First-principles data

[r²SCAN+rVV10//rev-vdW-DF2] the reaction CH3O* → CH3* + O* on Rh(100) (remark: the same calculation in rev-vdW-DF2 missed its lab check): activation barrier from the adsorbed reactant = 1.52 eV
[rev-vdW-DF2] the reaction CH3OH* → CH3O* + H* on Mo(110) precovered with 1.7 C6H6 per nm², 1.75 nm² cell (remark: this method missed its lab check on clean surfaces' barriers): activation barrier from the adsorbed reactant = 0.29 eV, reverse activation barrier from the separately adsorbed products = 1.84 eV